DFT results

formula  symmetry  case  functional  remark  result
La6SbBi5  C2/m  Sn substituting for Bi (site 1 of 3), 1 in 15  SG4  doubtful: it includes the strain energy of another functional's geometry  substitution energy 0.97 eV
Al4RhYGe2  #166  -  r²SCAN+D3(BJ)+SOC  -  density of states within about 0.2 eV of the Fermi level 0.226 states/eV per atom
Zn4CaSr5  #123  -  r²SCAN+D3(BJ)-ATM  -  volume 32.3 Å³/atom
SnAg5Se6  #12  -  PBEsol  without LO-TO splitting  highest zone-center phonon 189 cm-1
CaMnIrGe2  I-4m2  (100) surface, 4.0 Å film  HSE06  -  magnetic moment 0.91 μB/atom
ZrMn2Pd9  P4/mmm  neutral Mn vacancy, 24-atom cell  PBEsol  -  density of states within about 0.4 eV of the Fermi level 0.845 states/eV per atom; spin polarisation near the Fermi level 5.03 %; net spin moment of the cell 12.11 μB; largest spin moment on one atom 3.920 μB
AlGa3Pd4Sr2  #115  neutral palladium antisite on the gallium site (4-fold site), calculated in a cell of 40 atoms  r²SCAN+SOC  -  density of states within about 0.4 eV of the Fermi level 0.483 states/eV per atom
In2Zr  #141  (001) face, thickness t = 13.6 Å  HSE06  doubtful: it includes the strain energy of another functional's geometry  surface energy 1.13 J/m2
LaYSbBi  #160  -  WC  -  density of states within about 0.4 eV of the Fermi level 0.196 states/eV per atom
Ga3Sc7N2  #65  neutral scandium vacancy (site 1 of 4), calculated in a cell of 24 atoms  LDA  -  density of states within about 0.4 eV of the Fermi level 0.581 states/eV per atom
BeZnI4  C2  S substituting for I, 1 in 24  SevenNet-0+D3(BJ) (machine-learned potential)  doubtful: it relaxed to a cell whose proportions differ from the given one's by over 8%  substitution energy 1.16 eV
AuSn3  C2  neutral Au vacancy (site 3 of 3), 32-atom cell, Sn-rich  HSE06  doubtful: it includes the strain energy of another functional's geometry  formation energy 0.73 eV
AuCuAg5  #10  -  PBEsol  -  calculated band gap 0.00 eV
Sn2Zr2S7Se  #6  -  vdW-DF2  doubtful: it includes the strain energy of another functional's geometry  formation energy -0.95 eV/atom
Cu2AgPt  #166  (11-20) face, thickness t = 5.4 Å  r2SCAN  -  mean distance to the nearest neighbour 2.553 Å; distance between the film's outermost nuclei 4.230 Å; shortest distance between two atoms 2.460 Å
MnC4N6 (manganese(II) dicyanamide)  #136  boron at the carbon position, with 12.5% boron  r2SCAN  not the ground state  net spin moment of the cell 9 μB; largest spin moment on one atom 4.330 μB
Sr4Zn  I4/mmm  Li substituting for Zn, 1 in 5  PBEsol  -  substitution energy 0.33 eV
W5V4Nb  #123  (110) face, thickness t = 6.5 Å  r2SCAN  -  mean distance to the nearest neighbour 2.624 Å; distance between the film's outermost nuclei 4.636 Å; shortest distance between two atoms 2.598 Å
WC-type NbN  P-6m2  Ag substituting for Nb, 1 in 27  HSE06  doubtful: the average over energy may be far from the value at the Fermi level itself, and can even change the other way  density of states within about 0.4 eV of the Fermi level 0.070 states/eV per atom
Ag4SiGeS6  #8  -  DD-r²SCANH  -  calculated band gap 2.09 eV
CsRbTe  P4/nmm  neutral Te vacancy, 24-atom cell  RS-DDH  -  calculated gap between filled and empty levels 1.822 eV
In2SrBaI6  #146  -  r2SCAN  -  hole mass (harmonic mean over directions) 0.840 m_e; shear modulus (Hill average) 2.94 GPa; Young's modulus (Hill average) 8.22 GPa; elastic constant C11 17.91 GPa; elastic constant C12 13.09 GPa; elastic constant C13 11.42 GPa
Zr3Sc2N4  #164  indium at the scandium position, 1/8 substitution  HSE06  -  substitution energy 5.82 eV
SrRuGa  P4/nmm  (101) surface, 3.8 Å film  optB88-vdW  doubtful: it includes the strain energy of another functional's geometry  surface energy 1.04 J/m2